HSE run on rhombohedral Bi₂Te₃ (R-3m), freestanding sheet, 2 layers finished: E_vac − E_CBM = 4.3 eV [expt.: Bi2Te3 (R-3m): electron affinity 5.2 eV]
LDA run on Al2PSb (R3m), (11-20) surface, 10.3 Å film finished: E_vac − E_CBM = 4.8 eV
GGA-PBEsol run on Mg6SeTe5 (P-3m1), (10-10) surface, 7.1 Å film finished: E_vac − E_CBM = 3.3 eV
LDA run on monoclinic SnHfSe₄ (C2/m), freestanding sheet, 1 layer finished: E_vac − E_CBM = 5.5 eV
GGA-PBEsol run on (100) tetragonal Li₂KPS₄ surface (I-42m), 16.3 Å film finished: E_vac − E_CBM = 3.3 eV
GGA-PBE run on stishovite (SiO₂), (100) slab, 4.2 Å film finished: E_vac − E_CBM = 4.4 eV [expt.: SiO2 (amorphous): electron affinity 0.9 eV (300 K, approximate)]
r²SCAN run on (110) cubic K₂SiF₆ surface, 11.4 Å film finished: E_vac − E_CBM = 0.8 eV
HSE run on GeSe, freestanding sheet finished: E_vac − E_CBM = 3.2 eV
rVV10 run on tetragonal LiSbO₂ (P4mm), freestanding sheet, 1 layer (remark: doubtful) finished: E_vac − E_CBM = 3.4 eV
revPBE run on monoclinic SnZrS₄ (P2/m), freestanding sheet, 1 layer finished: E_vac − E_CBM = 6.2 eV
PBEsol+D3 run on (0001) trigonal Te surface (P3₁21), 11.9 Å film finished: E_vac − E_CBM = 5.0 eV [expt.: Te (P3121): electron affinity 4.44 eV (298 K)]
r²SCAN+rVV10 run on (11-20) rhombohedral ordered AlP₀.₄As₀.₆ surface (R3m), 8.0 Å film finished: E_vac − E_CBM = 4.2 eV
AM05 run on (11-20) trigonal Zn₂SrSb₂ surface (P-3m1), 4.5 Å film finished: E_vac − E_CBM = 2.6 eV
HSE run on (11-20) trigonal Ga₂BAs₃ surface (P3m1), 7.7 Å film finished: E_vac − E_CBM = 4.0 eV
revPBE+D3 run on rhombohedral BiSbI₆ (R3), freestanding sheet, 1 layer finished: E_vac − E_CBM = 3.5 eV
r²SCAN+D3(BJ) run on hexagonal GaSe (P-6m2), freestanding sheet, 4 layers finished: E_vac − E_CBM = 3.9 eV [expt.: GaSe (phase not stated): electron affinity 3.35 eV]
GGA-PBEsol run on (100) orthorhombic SnPb₂SeTe₂ surface (Imm2), 8.9 Å film finished: E_vac − E_CBM = 3.9 eV
HSE run on Cs2GeCl6 (Fm-3m), (111) surface, 11.8 Å film finished: E_vac − E_CBM = 3.8 eV
r²SCAN run on (010) monoclinic Ge₂Sb₂Se₅ surface (Cm), 11.2 Å film finished: E_vac − E_CBM = 3.9 eV
GGA-PBE run on In2AlPSb2 (Imm2), (010) surface, 4.4 Å film finished: E_vac − E_CBM = 3.9 eV
vdW-DF-cx run on WMoS4 (C2/m), sheet, 2 layers finished: E_vac − E_CBM = 4.1 eV
GGA-PBE run on (100) orthorhombic ordered Mg₀.₅Zn₀.₅O surface (Ama2), 4.9 Å film finished: E_vac − E_CBM = 3.5 eV
GGA-PBE run on (110) zinc-blende Si₀.₅Ge₀.₅ surface (F-43m), 9.9 Å film, hydrogen-capped finished: E_vac − E_CBM = 3.4 eV
r²SCAN run on (11-20) rhombohedral ordered Sn₀.₅Ge₀.₅Se₀.₅Te₀.₅ surface (R3m), 8.4 Å film finished: E_vac − E_CBM = 4.0 eV